Calculated properties

| Compound | Case | Method | Remark | Change in adsorption energy from the clean surface (positive if weaker) [eV] |
|---|---|---|---|---|
| NO adsorbed on Ru(0001) precovered with 1.3 dmpd per nm² | 1.59 nm² cell, dmpd: 2,4-dimethylpentadienyl | rev-vdW-DF2 | this method missed its lab check on clean surfaces; the clean surface's cell may differ in width | -0.17 |
| AlI3 adsorbed on Al-terminated θ-CuAl2(001) precovered with 2.2 dmap per nm² | 1.83 nm² cell, dmap: 1-dimethylamino-2-propoxide | rev-vdW-DF2 | this method missed its lab check on clean surfaces; the surface itself rearranges; an adsorbed state may be short-lived; the clean surface's cell may differ in width | 0.12 |
| Rh(CH2CHCH2)3 adsorbed on Rh(111) precovered with 3.8 NH per nm² | 1.57 nm² cell | optB88-vdW//rev-vdW-DF2 | the same calculation in rev-vdW-DF2 missed its lab check on clean surfaces; it may split as it lands | 0.72 |
| Mo((CH3)3CN)2Cl2 adsorbed on Mo(110) precovered with 14.3 Zn per nm² | simulation cell of 1.75 nm² in the surface plane | rev-vdW-DF2 | this method missed its lab check on clean surfaces; an adsorbed state may be short-lived; it may split as it lands; the clean surface was searched harder than the layer | 4.15 |
| SiH3SiH2 adsorbed on Ru/Si-terminated CsCl-type RuSi(110) precovered with 3.1 PF3 per nm² | simulation cell of 0.97 nm² in the surface plane | r2SCAN+rVV10//rev-vdW-DF2 | the same calculation in rev-vdW-DF2 missed its lab check on clean surfaces; an adsorbate has partly split; a bond is so stretched that an adsorbate may be little more than its pieces; an adsorbed state may be short-lived | 0.38 |
| SiH4 on the Si-terminated RhSi(011) surface (MnP type, axes b < a < c) with a precoverage of 12.6 Si per nm² | simulation cell of 1.58 nm² in the surface plane | optB88-vdW//rev-vdW-DF2 | the same calculation in rev-vdW-DF2 missed its lab check on clean surfaces; the search may have missed a lower arrangement of the layer; it binds differently on the clean surface | 0.05 |
| TaF5 adsorbed on Si-terminated TaSi2(10-12) precovered with 3.9 N(CH3)2 per nm² | 1.53 nm² cell | optB88-vdW//rev-vdW-DF2 | the same calculation in rev-vdW-DF2 missed its lab check on clean surfaces; it binds differently on the clean surface | 0.39 |
| SiH3CH3 adsorbed on Si-terminated IrSi(011) (axes b < a < c) precovered with 4.4 PF3 per nm² | 1.57 nm² cell | RPBE//rev-vdW-DF2 | the same calculation in rev-vdW-DF2 missed its lab check on clean surfaces; it may split as it lands | 0.01 |